r2SCAN run on BaNbF6 in R-3m finished: energy above hull = 94 meV/atom, cohesive energy = 5.33 eV/atom, density = 2.99 g/cm³
r²SCAN+U run on Li2VBr2Cl2 in Cmmm finished: mean electron effective mass = 4.00 electron masses
r2SCAN run on Y2MgIr3Si4 in P-4m2 finished: permittivity at 633 nm (ε1) = -4.6, permittivity at 633 nm (ε2) = 13
r²SCAN+SOC run on TlPH2Se2 in C2/m finished: r2SCAN gap with the coupling = 1.77 eV